Computed values

- PtSn4 (space group Ccce): AM05 average DOS within approximately ±0.2 eV of the Fermi level 0.308 states/eV per atom